First-principles data

crystal & symmetry & system & theory & remark & result \\
\hline
aqueous-phase hydrolysis of the Si-N linkage by H₃O⁺ in the Si(CH₃)(NH₂)₂-NHSiH₃ cluster representing SiCN & - & explicit solvation by 3 further H2O, 1 mol dm⁻³ etchant, by an associative mechanism & LC-ωPBE-D3(BJ)/SMD//B3LYP-D4 & this method missed its lab check; in ωB97M-V/SMD it lies below a neighboring minimum, so is no barrier from that side & Gibbs energy of the second transition state relative to the separated reactants (H transfer, 25 °C) -12.0 kJ/mol \\
pair of neutral Mg and Ti atoms in vacuum & - & lowest electronic state found, relative to the separated-atom limit & scalar-relativistic MP2 & not checked against measurements & interaction energy (1 Å apart) 68.45 eV; interaction energy (1.1 Å apart) 45.17 eV; interaction energy (1.2 Å apart) 30.12 eV; interaction energy (1.3 Å apart) 20.59 eV; interaction energy (1.4 Å apart) 14.37 eV; interaction energy (1.5 Å apart) 10.21 eV \\
wurtzite gallium nitride & - & vacancy-B pair (Va_N–B_Ga), charge +1, atom: Ga with 3 N at 1.95 to 1.96 Å, 1.8 Å from the defect & HSE06 ΔSCF on r²SCAN geometries & such values missed their lab check, which had only other elements & core-level Ga 2p binding-energy shift (relative to the perfect crystal) 0.44 eV \\
ZrO₂ with the monoclinic P21/c structure and dual cation substitution by Lu (12.5%) and Nb (12.5%) & - & cell and ions relaxed to zero stress, single Zr₂₄Lu₄Nb₄O₆₄ SQS cell & r²SCAN & not checked against measurements & shortest edge of the pseudocubic cell 5.149 Å; middle edge of the pseudocubic cell 5.223 Å; longest edge of the pseudocubic cell 5.331 Å \\
Ru(0001), with a full layer of H in fcc hollows & - & N atom (bonded to 3 C; one of 2 alike) of intact adsorbed 1,3-dimethylimidazol-2-ylidene, coverage 0.99 per nm² & r²SCAN ΔSCF on r²SCAN+rVV10 geometries & not checked against measurements; at best metastable, as a reacted form is lower; the hole is probably overscreened in this small cell & core-level N 1s binding-energy shift (relative to N bonded to 3 C in gaseous IMe, after adding the adsorbate-free surface's work function) -0.07 eV; final-state (screening) part of the N 1s shift (relative to N bonded to 3 C in gaseous IMe, after adding the adsorbate-free surface's work function) -2.20 eV \\
the reaction Ni(EtCp)2* → Ni(EtCp)* + (EtCp)* on Si-terminated NiSi2(111) & - & - & optB88-vdW//rev-vdW-DF2 & the same calculation in rev-vdW-DF2 missed its lab check; the path may rise further; only an estimate, as no saddle converged & activation barrier from the adsorbed reactant 0.73 eV; energy of the transition state relative to the gas-phase reactant -0.92 eV \\
splitting of a free HfCl₃Br molecule into neutral HfCl₂Br and Cl fragments & - & - & B2GP-PLYP-D3(BJ)//ωB97X-D3(BJ) & not checked against measurements & bond dissociation energy at 0 K 5.26 eV \\
gaseous TaClBr2 & - & name: dibromochlorotantalum & PBE0-D3(BJ)//ωB97X-D3(BJ) & not checked against measurements; a ground state's spin is unsure & vertical ionization energy 7.58 eV; adiabatic ionization energy 7.32 eV; vertical electron affinity 1.44 eV; adiabatic electron affinity 1.61 eV \\
amorphous phase of In-Ga-Zn-O with 3:1:2 cation stoichiometry & - & O atom (bonded to 1 In, 1 Ga and 1 Zn at 1.87 to 2.13 Å), pristine, quenched model 5 & LAK on r²SCAN geometries & such values missed their lab check; a learned potential made the glass & quadrupole coupling C_Q of ¹⁷O 3.24 MHz \\
tetragonal PbTiO₃(001) film (space group P4mm) between two short-circuited SrO-terminated SrMoO₃(001) electrodes & - & 17 cation planes thick, ending in TiO2, cubic perovskite SrMoO3 strained to fit the film, abrupt single-domain model, at the interface that the polarization points toward & r²SCAN+rVV10 & not checked against measurements & areal density of contacts from the film's Ti to the electrode's Sr 26.6 per nm²; shortest length of contacts from the film's Ti to the electrode's Sr 3.35 Å; mean length of contacts from the film's Ti to the electrode's Sr 3.35 Å; areal density of contacts from the film's Pb to the electrode's Sr 6.6 per nm²; shortest length of contacts from the film's Pb to the electrode's Sr 3.85 Å; mean length of contacts from the film's Pb to the electrode's Sr 3.85 Å \\
NH₂(ads) on CoSi₂(110), mixed Co–Si termination & - & in-plane cell area 1.21 nm² & RPBE//rev-vdW-DF2 & not checked against measurements & mean formation energy per adsorbate (0.8 per nm², against NH3(g) and H2(g)) -0.58 eV; mean formation energy per adsorbate (3.3 per nm², against NH3(g) and H2(g)) -0.44 eV; mean formation energy per adsorbate (4.9 per nm², against NH3(g) and H2(g)) -0.39 eV; mean formation energy per adsorbate (6.6 per nm², against NH3(g) and H2(g)) -0.25 eV; mean formation energy per adsorbate (8.2 per nm², against NH3(g) and H2(g)) -0.13 eV; mean formation energy per adsorbate (9.9 per nm², against NH3(g) and H2(g)) -0.02 eV \\
SiCl3OH adsorbed on Si-terminated Mo3Si(110) & - & - & RPBE//rev-vdW-DF2 & the same calculation in rev-vdW-DF2 missed its lab check & adsorption energy (negative if bound) 0.25 eV; formation energy (against H2O(g), SiH4(g), HCl(g) and H2(g)) -2.58 eV \\
BCl₃ on bare alpha-MoO₃(010) & - & associative (non-dissociative) adsorption at 0.77 nm⁻² & r²SCAN+rVV10 & - & net Bader charge on the adsorbate 0.03 e; vacuum level shift on adsorption -0.03 eV \\
amorphous SiO2 with 4.1 OH per nm² & - & (1-ethyl-1,4-cyclohexadiene)(ethylbenzene)ruthenium adsorbed on a full inhibitor layer of butylphosphonic acid (bound by BuPO3H2 + OH* → PC4H10O3* + H2O; 3.4 per nm²), 1.45 nm² cell & r²SCAN+rVV10 & not checked against measurements; one patch of a glass that a learned potential made; the slab has a lower form & molecular adsorption energy (negative if bound) -0.95 eV \\
RP Ca₃Hf₂O₇ & - & (001) film at +2% biaxial strain, space group Cmc21 & r²SCAN+rVV10 & not checked against measurements & effective coordination number of Hf 6; largest displacement of Hf from its ideal site 0.14 Å; largest displacement of O from its ideal site 0.66 Å \\
amorphous phase of In-Ga-Zn-O with 2:2:1 cation stoichiometry & - & Ga atom (bonded to 4 O at 1.83 to 1.93 Å), pristine, quenched model 8 & r²SCAN with semicore states & such values missed their lab check; a learned potential made the glass & quadrupole coupling C_Q of ⁷¹Ga 13.4 MHz \\
MoI2 adsorbed on Mo(110) precovered with 6.2 O per nm² & - & 1.12 nm² cell & r²SCAN+rVV10//rev-vdW-DF2 & the same calculation in rev-vdW-DF2 missed its lab check on clean surfaces; the layer rearranges into a higher form than its reference, and a lower one may exist & formation energy (against Mo(s), HI(g) and H2(g)) -3.10 eV \\
rutile cell of 8 TiO₂ formula units with substitution of 1 Y for Ti and 1 F for O & - & most stable configuration found, cell and ions fully relaxed, Cm symmetry, ideal rutile axes (a ≤ b) & r²SCAN+rVV10 & this method missed its lab check; undoped rutile TiO2 comes out much too soft & soft-mode frequency along a 177 cm-1; soft-mode frequency along b 177 cm-1; soft-mode frequency along c 117 cm-1; soft-mode share of the ionic permittivity along a 0.62; soft-mode share of the ionic permittivity along b 0.62; soft-mode share of the ionic permittivity along c 0.26 \\
a-GaZnO (Ga:Zn = 1:2) & - & O atom (bonded to 1 Ga and 3 Zn; 2.88 Å from the defect) at an O vacancy holding one H (charge +1; as H on metal; the missing O was bonded to 2 Ga and 1 Zn; nearest metals Ga at 1.8 Å, Zn at 1.9 Å, Zn at 2.5 Å, Ga at 3.2 Å and Zn at 3.6 Å) & HSE06 on r²SCAN geometries & such values missed their lab check; a learned potential made the glass; includes a lasting rearrangement of the glass & quadrupole coupling C_Q of ¹⁷O 3.68 MHz \\
native oxide of tungsten, modeled as amorphous WO₃ with 4.1 OH per nm² & - & trichloro(cyclopentadienyl)hafnium adsorbed, A = 1.46 nm² per cell & rev-vdW-DF2//r²SCAN+rVV10 & not checked against measurements; one patch of a glass that a learned potential made & molecular adsorption energy (negative if bound) -1.00 eV \\
AlN(101̄0) (clean surface) & - & surface Al atom (bonded to 3 N, and to S of the adsorbate; level with the adsorbate-free surface's top heavy atom; Al-N 1.80 to 1.92 Å, Al-adsorbate S 2.54 Å) beside reacted EtSH (split into C2H5S (on Al) and H (on N)), areal coverage of 1.08 per square nanometer & r²SCAN ΔSCF on r²SCAN+rVV10 geometries & its lab check passed, but had no case like this; other products may be lower & core-level Al 2p3/2 binding-energy shift (relative to the substrate's own line) 0.44 eV; initial-state part of the Al 2p3/2 shift (relative to the substrate's own line) 0.46 eV; final-state (screening) part of the Al 2p3/2 shift (relative to the substrate's own line) -0.02 eV \\
the reaction SiH2Cl* → SiHCl* + H* on Si-terminated tetragonal WSi2(112) & - & - & harmonic transition-state theory on r²SCAN+rVV10//rev-vdW-DF2 & the same calculation in rev-vdW-DF2 missed its lab check on barriers & log10 of the forward rate constant in s⁻¹ (200 °C) 6.4; log10 of the forward rate constant in s⁻¹ (300 °C) 7.3; log10 of the forward rate constant in s⁻¹ (400 °C) 8.0; log10 of the backward rate constant in s⁻¹ (300 °C, per site at unit coverages) 3.2 \\
polar orthorhombic (Pca21) HfO2 with Ba on 3.12% of the cation sites and compensating vacancies on 1.56% of the O sites & - & clamped to the polar phase's (001) plane at 0% biaxial strain, in its own lowest orientation, one quasi-random Hf31BaO63 cell & HSE06 on r²SCAN+rVV10 geometries & not checked against measurements & energy relative to the polar Pca21 film 0.0 meV per formula unit \\
surface reaction CHCHCHCHCHC(ads) → CHCHCCHCHC(ads) + H(ads) on C49-TiSi₂(021) with Si termination (lattice parameters a < c < b) & - & - & r²SCAN+rVV10//rev-vdW-DF2 & the same calculation in rev-vdW-DF2 missed its lab check; the barrier may be far too high, as the path may not begin at the reactant's lowest pose & activation barrier from the adsorbed reactant 0.85 eV \\
gas-phase dissociative ionization e⁻ + RuCp(allyl)(CO) → RuCp(allyl)⁺ + CO + 2 e⁻ & - & - & PBE0-D3(BJ)//ωB97X-D3(BJ) & not checked against measurements & thermochemical threshold energy at 0 K 8.87 eV \\
D023-ZrGa₃ & I4/mmm, #139 & r²SCAN geometry & GGA-PBEsol & - & product ρλ of resistivity and mean free path (constant mean free path, along a) 14.8 ×10⁻¹⁶ Ω m²; product ρλ of resistivity and mean free path (constant mean free path, along c) 31.6 ×10⁻¹⁶ Ω m²; product ρλ of resistivity and mean free path (constant mean free path, from the conductivity's mean over directions) 18.0 ×10⁻¹⁶ Ω m² \\
3C-SiC:N (F-43m, 0.926% of C sites, [N] = 4.5×10²⁰ cm⁻³) & - & neutral dopants on a regular lattice, r2SCAN cell of the dopant-free crystal & r²SCAN & not checked against measurements & change from spin-orbit coupling in the Fermi level's depth in the band (undoped host with as many electrons in rigid bands) -0.001 eV \\
gas-phase reaction Nb(SiMe3)F4 → NbF4 + SiMe3 & - & - & CCSD(T)//PBE0-D3(BJ) & not checked against measurements & bond dissociation enthalpy at 298 K 202.2 kJ/mol \\
the reaction Mo(NH2)F4* → MoF4* + NH2* on Mo/N-terminated β-Mo2N(001) & - & - & RPBE//rev-vdW-DF2 & this method puts whole depositions too far uphill & reaction energy (each species adsorbed separately) 0.30 eV \\
O_i defect in amorphous In-Ga-Zn oxide, cation ratio In:Ga:Zn = 4:2:3 & - & at a site where it rests at charge 0 as a peroxide ion, with O bonded to In at 2.12 Å, In at 2.20 Å, In at 2.55 Å, and O bonded to Zn at 1.94 Å, In at 2.18 Å, Ga at 2.23 Å & HISS & a learned potential made the glass; not checked against measurements, and a related check on crystals missed; one site in one model; includes a lasting rearrangement of the glass & transition level below conduction band (0/-2) 1.19 eV; transition level above valence band (0/-2) 2.12 eV \\
wurtzite Al₀.₇₅Sc₀.₂₅N doped with 8.33% Y on the cation sites & - & Al₃₂Sc₁₂Y₄N₄₈ SQS (one configuration), (0001) film strained biaxially by +3%, homogeneous +P to -P or reverse switching through the layered hexagonal structure & r²SCAN+rVV10 & - & volume per cation site (at the transition state) 21.94 Å³; c/a ratio (at the transition state) 1.309; calculated band gap (at the transition state) 1.87 eV \\
H₂SO₄-assisted hydrolysis of the Si–O bond in Si(CH₃)(OH)₂-OSiH₃ (a low-k organosilicate cluster model) in aqueous solution & - & associative alternative to the most favorable pathway found, 1 M etchant as a preformed complex, 3 added explicit waters & ωB97M-V/SMD//B3LYP-D4 & this method missed its lab check & Gibbs energy barrier at 25 °C (largest rise from the reactants or any minimum reached first) 81.8 kJ/mol \\